First-principles data

amorphous In-Ga-O with In:Ga = 2:1, O atom (bonded to 2 In and 1 Ga; 3.82 Å from the defect) at an O vacancy holding two H (charge +2; as one H on metal and a hydroxyl; the missing O was bonded to 2 In and 2 Ga; nearest metals Ga at 1.8 Å, Ga at 1.9 Å, In at 2.7 Å, In at 3.2 Å and Ga at 3.5 Å) by LAK on r²SCAN geometries (remark: such values missed their lab check; a learned potential made the glass; includes a lasting rearrangement of the glass) => quadrupole coupling C_Q of ¹⁷O 3.28 MHz
H-passivated Si(100)-2×1 surface made up of H–Si–Si–H dimers, band of the umbrella of CH3 bonded to O (3 modes per cell) at the reacting site after the step Si-H* + Hf(OMe)4 → Si-Hf(OMe)3* + MeOH, 1.2 nm² cell by rev-vdW-DF2 (remark: the product may have lower forms) => harmonic wavenumber (intensity-weighted mean) 1427 cm-1
the transition state of the gas-phase insertion RhCl3 + SiHCl → Rh(SiHCl2)Cl2, singlet path, step 2 of 2 by ωB97X-D3(BJ) => Rh-Cl distance (bond that the reaction breaks) 2.95 Å, Rh-Cl Mayer bond order (bond that the reaction breaks) 0.19, Rh-Si distance (bond that the reaction forms) 2.20 Å, Rh-Si Mayer bond order (bond that the reaction forms) 1.08, Si-Cl distance (bond that the reaction forms) 2.07 Å, Si-Cl Mayer bond order (bond that the reaction forms) 1.07
gaseous WO2(NEt2)2⁺, doublet, cation of: bis(diethylamido)dioxotungsten by ωB97X-D3(BJ) => Hirshfeld charge on the W atom 0.82 e, Hirshfeld charge on each O atom -0.31 e, least positive Hirshfeld charge on one diethylamido ligand 0.25 e, most positive Hirshfeld charge on one diethylamido ligand 0.56 e, Hirshfeld spin population on the W atom -0.05, lowest Hirshfeld spin population on one O atom 0.00
Si2N2O in Cmc21, N on O's site next to O on N's site, charge +1, spin 1/2, about C1 symmetry, nucleus: N with 3 Si at 1.69 to 1.74 Å, 2.78 Å from the atom with the most spin by HSE06 => isotropic ¹⁴N hyperfine coupling a 1.23 MHz, axial ¹⁴N hyperfine coupling b (A∥ = a + 2b) 1.89 MHz, quadrupole coupling eQVzz/h of ¹⁴N -2.07 MHz, field-gradient asymmetry η 0.17, net spin on the atom (in its Voronoi cell) 0.029 electrons, net s spin on the atom (in its PAW sphere) 0.001 electrons
protolytic elimination of HF from Ta(OH)F$_4$ + H$_2$O to form Ta(OH)$_2$F$_3$ in the gas phase by PW6B95-D3(BJ)//ωB97X-D3(BJ) (remark: the same calculation in ωB97M-V missed its lab check on activation energies; the saddle lies below the separated products) => activation enthalpy at 298 K (from separated reactants, singlet path) 10.6 kJ/mol
gaseous WOCl4(thf)⁺, doublet, cation of: tetrachlorooxo(tetrahydrofuran)tungsten by ωB97X-D3(BJ) => smallest Cl-W-O angle 82 degrees, largest Cl-W-O angle 171 degrees, O-W-O angle 88 degrees
amorphous In-Ga-O with In:Ga = 1:1, metal with the most spin at an O vacancy holding one H (charge 0; with one electron trapped on metals) by r²SCAN (remark: not checked against measurements; a learned potential made the glass; this method's Ga and In couplings were 30 to 70% too small in two measured radicals; the isotropic part lacks core polarization; such forms are almost never the stable ones; most sites may ionize in a larger cell) => isotropic ⁶⁹Ga hyperfine coupling (mean over 5 sites where that is Ga) 2360 MHz, isotropic ⁶⁹Ga hyperfine coupling (lowest of 5 sites where that is Ga) 1492 MHz, isotropic ⁶⁹Ga hyperfine coupling (highest of 5 sites where that is Ga) 3490 MHz, scatter (1σ) of the isotropic ⁶⁹Ga hyperfine coupling (over 5 sites where that is Ga) 784 MHz
interstitial Ge near the interface of HfO2/SiO2 on Si0.75Ge0.25(001) strained to Si, 0.3 Å into the Si0.75Ge0.25 from interface 4, the lower (001) face of Si0.75Ge0.25 against SiO2, bonded to 3 Ge + 2 Si at charge +2, bonded to 1 Ge + 1 H + 1 Si at charge -1 by TASK (remark: one site in one model; one charge is only metastable; the same calculation in HSE06 missed its lab check) => transition level above valence band of Si0.75Ge0.25 (+2/+1) -0.29 eV
N-on-O substitutional defect near the amorphous Al$_2$O$_3$/amorphous InGaZn$_4$O$_7$ heterointerface, 0.3 Å into the amorphous Al2O3 from interface 1 by HSE06 (remark: one site in one model; the glass itself may hold the carrier; includes a wider rearrangement of the stack; an unsure charge correction; this method missed its lab check) => transition level above valence band of amorphous InGaZn4O7 (+5/+4) 0.83 eV
TaN in P$\bar{6}$2m, diffusion of interstitial S, at rest S takes a site of N and pushes that atom out, in the fastest direction, along [001], under 1 bar of S2, as if the solution stayed dilute and no compound formed by RPBE + harmonic transition-state theory on rescaled r²SCAN geometries and vibrations (remark: not checked against measurements; the small cell strains the interstitial, raising its energy; the small cell strains the saddle, raising its energy; one saddle of the network is mostly a move of host atoms, with an assumed prefactor; a lower path may have been missed) => log10 of the permeability in atoms/(m s) (100 °C) -94.1, log10 of the permeability in atoms/(m s) (400 °C) -44.7, log10 of the permeability in atoms/(m s) (800 °C) -21.8
4H-SiC, C antisite on the Si site neighboring a Ti-for-Si substitution, 4H polytype, charge -1, spin 1/2, on the quasi-cubic site of Si and the quasi-cubic site of Si, about C1 symmetry, nucleus: Si with 4 C at 1.84 to 1.91 Å, 3.01 Å from the atom with the most spin by HSE06 (remark: rough, as it's sensitive to the k-mesh; the isotropic part lacks core polarization) => principal ²⁹Si hyperfine value (smallest in size) -11.7 MHz, principal ²⁹Si hyperfine value (middle in size) -12.2 MHz, principal ²⁹Si hyperfine value (largest in size) -12.6 MHz